Simulation summary

With r²SCAN, we obtain for tetragonal Br1 Cs2 N3 in P4/mbm (remark: doubtful) a hole mass (harmonic mean over directions) of 3.363 m_e.
Calculations on tetragonal Ga5 Mn2 Ti1 in I4/mmm with r²SCAN yield a transverse speed of sound in a polycrystal of 3.171 km/s and an elastic Debye temperature of 427.2 K.
Calculations on VGe2 in P6222 with r²SCAN yield a formation energy of -0.13 eV/atom.
Calculations on the Sr_Mg defect in chalcopyrite magnesium silicon diphosphide (1/10 substitution) with HSE06 yield a calculated widest gap near the Fermi level of 1.979 eV and a calculated gap between filled and empty levels of 1.979 eV. Measurements on undoped MgSiP2 (chalcopyrite, I-42d) find a band gap of 2.03 eV.
With BEEF-vdW, we obtain for the Ag_Au^0 defect (next to 8 Au and 4 Cu) in monoclinic Ag2 Au5 Cu1 in C2/m (periodic cell with 32 atoms) a density of states within about 0.4 eV of the Fermi level of 0.282 states/eV per atom.
With LDA, we obtain for a neutral Y vacancy (site 3 of 3) in Y5SiSe5 in P-1 (33-atom cell) a density of states within about 0.4 eV of the Fermi level of 0.161 states/eV per atom.
Calculations on the (001) surface of YAu4 in C2/m (9.4 Å film) with rMS-RPBEl yield a density of states within about 0.2 eV of the Fermi level of 0.351 states/eV per atom.
Calculations on the (1 0 0) face of orthorhombic Ba1 Co1 Si2 in Pmmn (5.8 Å thick) with r²SCAN yield a density of states within about 0.2 eV of the Fermi level of 0.746 states/eV per atom.
Calculations on the Bi_Hg defect (site 1 of 2) in tetragonal Be1 Hg3 S4 in I-42m (1/24 substitution) with HSE06 (remark: doubtful: the k-mesh, or the interpolation on it, may be too coarse) yield a calculated widest gap near the Fermi level of 1.470 eV.
With BLYP, we obtain for the (1 0 0) face of tetragonal thallium monosulfide in I4/mcm (11.5 Å thick) (remark: doubtful: it includes the strain energy of another functional's geometry) a surface energy of 0.02 J/m2.
Calculations on tetragonal Ga8 Mg2 Ni1 in P4/mmm with PBEsol yield a density of states within about 0.4 eV of the Fermi level of 0.368 states/eV per atom.
Calculations on a neutral Ir-on-Si antisite in Sr2IrCoSi2 in P-4m2 (24-atom cell, from the pure elements) with PET-MAD-S 1.6 (machine-learned potential) yield a formation energy of 2.77 eV.